Calculated properties

We ran r²SCAN on the Si(2p) photoemission peak of alpha-Si2Sr (reference: silicon, in space group 227) and found that its binding energy with respect to E_F is 99.02 eV, its core-electron binding energy shift (ΔCEBE) is 0.23 eV, its core-level shift excluding final-state screening is 0.60 eV and its screening contribution to the core-level shift is -0.38 eV.
When the Si(2p) photoemission peak of Mn5Si3-type Nb5Si3 (reference: silicon, in space group 227) is calculated with r²SCAN, the binding energy with respect to E_F is 98.49 eV, the core-electron binding energy shift (ΔCEBE) is -0.30 eV, the core-level shift excluding final-state screening is -0.09 eV and the screening contribution to the core-level shift is -0.21 eV.